DFT results

With DFT-PBE, we obtain for a (110) slab of MnCoPdNi (Pmm2, orthorhombic) (6.5 Å film) a net magnetization of 1.66 μ_B/atom. Calculations on the (100) surface of TiNbO4 (I-4m2) (7.8 Å film) with BLYP yield a net magnetization of 0.00 μ_B/atom. With rev-vdW-DF2, we obtain for CeTe3 (Cmcm, orthorhombic) (remark: doubtful) a net magnetization of 0.19 μ_B/atom. Calculations on the (100) surface of CoFe (Cmmm) (8.3 Å film) with DFT-PBE yield a net magnetization of 2.21 μ_B/atom. With DFT-PBEsol, we obtain for the (101) surface of KFe2As2 (I4/mmm) (3.6 Å film) a net magnetization of 0.87 μ_B/atom. With DFT-r2SCAN, we obtain for the (001) surface of Cu2Sb-type MnAlGe (P4/nmm) (5.8 Å film) a net magnetization of 1.20 μ_B/atom. Calculations on a (100) slab of RuCoGeSi (P21, monoclinic) (13.9 Å film) with DFT-r2SCAN yield a net magnetization of 0.21 μ_B/atom. Calculations on a (0001) slab of C40 VSi2 (6.3 Å film) with DFT-r2SCAN yield a net magnetization of 0.36 μ_B/atom. Calculations on a (0001) slab of CoIr2 (P-3m1, trigonal) (12.7 Å film) with RPBE (remark: doubtful) yield a net magnetization of 0.65 μ_B/atom. With DFT-PBE, we obtain for MnFeCo (I4mm, tetragonal) a net magnetization of 2.09 μ_B/atom. With DFT-PBEsol, we obtain for a (11-20) slab of Cr2SbTe (P-6m2, hexagonal) (8.0 Å film) a net magnetization of 1.59 μ_B/atom. With DFT-PBEsol, we obtain for NiPt (R-3m, rhombohedral) a net magnetization of 0.51 μ_B/atom. In experiments on NiPt (disordered, Fm-3m), the saturation moment per atom is 0.25 μB (disordered, vibrating sample magnetometer). Calculations on an atomically thin sheet of CrOBr with PBE+U yield a net magnetization of 1.00 μ_B/atom. Calculations on a (110) slab of L10 NiFe (P4/mmm, tetragonal) (8.9 Å film) with vdW-DF2 yield a net magnetization of 1.71 μ_B/atom. With DFT-PBE, we obtain for Ta2CrWN4 (Pm) a net magnetization of 0.20 μ_B/atom. With DFT-r2SCAN, we obtain for Mn2SeTe (R3m) (remark: not the ground state) a net magnetization of 2.50 μ_B/atom. Calculations on the (100) surface of TiFe3Co2 (Cmmm) (6.0 Å film) with DFT-PBE (remark: doubtful) yield a net magnetization of 1.61 μ_B/atom. With DFT-r2SCAN, we obtain for a (100) slab of FeCoB2 (Pmn21, orthorhombic) (9.0 Å film) (remark: doubtful) a net magnetization of 0.34 μ_B/atom. With DFT-PBEsol, we obtain for a (001) slab of fcc Co (19.3 Å film) a net magnetization of 1.63 μ_B/atom. Calculations on a (100) slab of RuCoSi2 (P21, monoclinic) (13.8 Å film) with DFT-PBE yield a net magnetization of 0.08 μ_B/atom. Calculations on a (001) slab of Fe4Ni (about 7 Å thick) with DFT-PBE yield a net magnetization of 2.36 μ_B/atom. Calculations on the (0001) surface of Sm (P63/mmc) (6.1 Å film) with DFT-PBE yield a net magnetization of 6.52 μ_B/atom. Calculations on the (010) surface of Pd4Co2Si3 (Amm2) (20.6 Å film) with DFT-PBEsol yield a net magnetization of 0.11 μ_B/atom. Calculations on V3MoO6 (R3, rhombohedral) with DFT-PBE (remark: doubtful) yield a net magnetization of 0.31 μ_B/atom.